Calculated properties

monoclinic GeW2S6 (space group #6) by r²SCAN+rVV10 → formation energy per atom -0.7 eV/atom
orthorhombic Al4CoFe3(401) slab (space group #65) by r2SCAN meta-GGA → WF 4.5 eV
monoclinic Cu3BiCs2F11 (space group #8) by r²SCAN+U → bulk modulus K 35 GPa
trigonal TaGaPtTe5 (space group #157) by r²SCAN+rVV10 → volume 28 Å3/atom